We ran r2SCAN with HSE06 band edges on oxygen-site nitrogen (N_O) in ordered LiTa₀.₅Nb₀.₅O₃ [R3, #146] (crystallographic site 9b, atomic coordinates (0.05, 0.7, 0.28)) and found that its triple donor level (3+/2+) above E_v is 1.89 eV and its triple donor level (3+/2+) below E_c is 3.22 eV. When Si on Ga's site next to interstitial H in zinc-blende GaP [F-43m] is calculated with r2SCAN meta-GGA, the metastable double donor level (2+/+) above E_v is 0.78 eV and the metastable donor level (+/0) above E_v is -0.16 eV. When oxygen-site fluorine (F_O) in AlSiO₃ [P-31m, #162] (defect formation energy minimized over growth conditions) is calculated with r2SCAN with HSE06 band edges, the defect formation energy at mid-gap is 1.90 eV. We ran HSE06 hybrid DFT on selenium-site nitrogen (N_Se) in TaCu₂AgSe₄ [P-42m, #111] and found that its acceptor level (0/−) above E_v is 0.55 eV and its acceptor level (0/−) below E_c is 1.77 eV. We ran r2SCAN meta-GGA on Ta₅Si(001) [Cmmm, #65] (top layer 3 Ta, then Ta₂Si and, on the other side, top layer Ta₂Si, then 3 Ta) and found that its mean E_surf is 2.77 J/m2 and its isotropic part of the mean tensile surface stress is 4.2 N/m. We ran r2SCAN meta-GGA on a self-localized electron in ordered Mg₀.₂Zn₀.₈O [P3m1, #156] (remark: no self-trapped carrier was found) and found that its E_trap is 0.00 eV. When calcium-site terbium (Tb_Ca) in ordered Ba₀.₅Ca₀.₅CO₃ [P2₁/m, #11] (defect formation energy minimized over growth conditions) is calculated with r2SCAN with HSE06 band edges, the defect formation energy at mid-gap is 0.65 eV. We ran r2SCAN+rVV10 on a neutral selenium vacancy (V_Se) in zincblende MgSe (selenium chemical potential at its upper limit) and found that its ΔE_f is 4.53 eV. We ran r2SCAN with HSE06 band edges on silicon-site boron (B_Si) in Ag₁₀Si₄O₁₃ [P-1, #2] (chemical potentials from equilibrium with the compound's decomposition products, position 2i, (x, y, z) = (0.22, 0.58, 0.75)) (remark: further charges may be stable) and found that its defect formation energy at mid-gap is 0.57 eV. When an oxygen self-interstitial (Oᵢ) in kyawthuite (BiSbO₄) is calculated with r2SCAN with HSE06 band edges, the number of unpaired electrons in the +4 charge state is 0.00, the number of unpaired electrons in the +2 charge state is 0.00, the number of unpaired electrons in the +1 charge state is 1, the number of unpaired electrons in the 0 charge state is 0.00 and the number of unpaired electrons in the -2 charge state is 0.00. When argon hopping between interstitial positions in 3C-SiC (neutral) is calculated with r2SCAN meta-GGA (remark: this method missed its lab check), the migration barrier in all three dimensions is 1.81 eV. We ran r2SCAN with HSE06 band edges on oxygen-site fluorine (F_O) in BeNa₂SiO₄ [P2₁/c, #14] (site 4e, (x, y, z) = (0.06, 0.24, 0.38), μ limit with the lowest defect E_form) and found that its defect formation energy at mid-gap is 0.24 eV. When K₂Na(CO₃)(HCO₃)·2H₂O(001) [Pnma, #62] (top layer H, then 2 O) is calculated with r2SCAN+rVV10, the filled surface-state level above E_v is 1.21 eV and the isotropic surface stress f (tensile positive) is 0.0 N/m. When an oxygen self-interstitial (Oᵢ) in fergusonite NbLuO₄ is calculated with r2SCAN with HSE06 band edges, the double donor level (2+/+) above E_v is 0.49 eV, the double donor level (2+/+) below E_c is 4.74 eV, the donor level (+/0) above E_v is 0.90 eV, the donor level (+/0) below E_c is 4.33 eV, the double acceptor level (−/2−) above E_v is 2.75 eV and the double acceptor level (−/2−) below E_c is 2.48 eV. We ran r2SCAN with HSE06 band edges on an oxygen self-interstitial (Oᵢ) in TiMg₆O₈ [Fm-3m, #225] and found that its zero-phonon line (ZPL) for electron capture at q = +1 is 4.07 eV, its structural relaxation energy after a defect of charge +1 captures an electron is 1.51 eV, its peak emission energy E_em for electron capture at charge +1 (if radiative) is 2.57 eV and its free-to-bound emission linewidth at 300 K (electron capture in charge state +1) is 0.84 eV. When cadmium-site erbium (Er_Cd) in BeCd₃Se₄ [P-43m, #215] (defect formation energy minimized over growth conditions) is calculated with r2SCAN+rVV10 with HSE06 band edges, the formation energy at the VBM for charge state +1 is -0.35 eV, the formation energy at the VBM for charge state 0 is 1.75 eV and the formation energy at the VBM for charge state -1 is 4.46 eV. We ran HSE06 hybrid DFT on the nitrogen-magnesium pair (N_O–Mg_Hf) in monoclinic HfO₂ [P2₁/c, #14] (remark: Mg_Hf–N_O(+3) has rearranged away from the named sites; the host may rearrange around N_O(+3)) and found that its binding energy of the complex for Mg_Hf⁰ + N_O³⁺ → (Mg_Hf-N_O)³⁺ (energy released on pairing) is 3.32 eV. When a nitrogen vacancy (V_N) in GaN is calculated with HSE06 hybrid DFT (remark: shallow levels aren't counted), the most positive stable charge state is 3 e and the minimum stable charge is 0 e. When NiFeP₂O₈(01-12) [R3, #146] (top layer 2 Ni, then O) is calculated with r2SCAN meta-GGA, the vacuum work function is 7.14 eV. When nitrogen on the boron site (N_B) in Mg₃BN₃ [P4/mmm, #123] is calculated with HSE06 hybrid DFT (remark: further charges may be stable), the transition level (0/2−) above E_v is 1.06 eV and the transition level (0/2−) below E_c is 0.20 eV. We ran r2SCAN meta-GGA on thortveitite-type In₂Si₂O₇(110) (top layer 2 O, then In) and found that its theoretical surface gap is 3.00 eV. When a neutral selenium vacancy (V_Se) in ordered Cd₀.₅Zn₀.₅Se [I-42d, #122] (selenium chemical potential at its upper limit) is calculated with r2SCAN+rVV10, the ΔE_f is 3.18 eV. We ran CCSD(T) embedded in RPA+ on diffusion of the N_O-V_O complex in garnet Al₅Y₃O₁₂ (-1 charge state) (remark: At the highest saddle the closed shell isn't the lowest electronic state; The program warned of gap_may_close; A doubles amplitude reaches 0.17, so one determinant may be a poor start; this method missed its lab check) and found that its ΔE_m ([1 -1 -1] direction) is 3.50 eV. When Ni on Zr's site in NaCuZrS3 [Cmcm] (in the growth that favours it most) is calculated with r2SCAN with HSE06 band edges, the defect formation energy at mid-gap is 1.02 eV. When the (100) surface of La3Te4 [I-43d] (ending in half a plane of Te over 2 La) is calculated with r2SCAN+rVV10, the vacuum work function is 2.93 eV. When a strontium vacancy (V_Sr) in SnSrS₃ [Pnma, #62] is calculated with r2SCAN with HSE06 band edges (remark: further charges may be stable), the transition level (4+/2+) above E_v is 0.26 eV, the transition level (4+/2+) below E_c is 1.34 eV, the transition level (2+/0) above E_v is 0.51 eV, the transition level (2+/0) below E_c is 1.10 eV, the transition level (0/2−) above E_v is 0.91 eV and the transition level (0/2−) below E_c is 0.70 eV. We ran r2SCAN meta-GGA on L12 ScIr3 [Pm-3m] and found that its DOS at E_F with SOC is 1.12 per eV per atom and its spin-orbit-corrected cohesive energy E_coh is 6.45 eV per atom. When Al₃Ca₈(010) [P-1, #2] (top layer a half layer of Ca, then Ca₂Al) is calculated with r2SCAN meta-GGA, the vacuum work function is 2.79 eV. When a selenium self-interstitial (Seᵢ) in rocksalt SrSe [Fm-3m, #225] is calculated with r2SCAN+rVV10 with HSE06 band edges, the number of unpaired electrons in the +2 charge state is 0.00, the number of unpaired electrons in the +1 charge state is 1, the number of unpaired electrons in the 0 charge state is 0.00 and the number of unpaired electrons in the -2 charge state is 0.00. When a scandium vacancy (V_Sc) in Sc₂YN₃ [P-3m1, #164] is calculated with r2SCAN with HSE06 band edges (remark: further charges may be stable), the zero-phonon line (ZPL) for electron capture at q = +3 is 0.58 eV, the structural relaxation energy after a defect of charge +3 captures an electron is 0.90 eV, the average phonon energy for electron capture in charge state +3 is 47 meV, the lower limit of the Huang-Rhys parameter for electron capture at q = +3 is 19.0 and the classical barrier for nonradiative electron capture in the +3 charge state is 0.03 eV. When UO₂Br(010) [Cmcm, #63] (top layer Br, then UO) is calculated with r2SCAN+rVV10, the surface formation energy is 0.12 J/m2. We ran r2SCAN with HSE06 band edges on a nitrogen vacancy (V_N) in Al₇BN₈ [Cm, #8] (2a site at (0.42, 0, 0.67)) and found that its acceptor level (0/−) above E_v is 4.55 eV and its acceptor level (0/−) below E_c is 0.54 eV.